Simulation summary

Compound & Symmetry & System & Theory & Lattice thermal conductivity [W/m-K] & κ$_{lat}$ without phonon-isotope scattering [W/m-K] & Lattice contribution to the thermal conductivity with 100 nm grains [W/m-K] & Lattice thermal diffusivity α$_{L}$ [mm²/s] & C$_{V}$ per unit volume [MJ/(m³ K)] & Heat-capacity-weighted mean anharmonic linewidth relative to frequency (%) \\
\hline
ZnPdGaO$_{4}$ & C2/m & T/K = 300 & r²SCAN & 8.4 & 8.5 & 5.2 & 2.9 & 2.96 & 2.9 \\